Calculated properties

the Au(111)/wz-Ga$_{0.67}$Sc$_{0.33}$N(0001)/Au(111) heterostructure under short-circuit conditions (thickness 8 cation layers, zigzag-chain ordering of the minority cation, fcc-Au strained to the film's in-plane lattice, single domain, abrupt interfaces, P pointing from the first layer to the last) was studied in r2SCAN+rVV10 (remark: not checked against measurements), where its polar cation–anion offset (out of plane, cation plane no. 7) equals 0.55 Å and its polar cation–anion offset (out of plane, cation plane no. 8) equals 0.62 Å.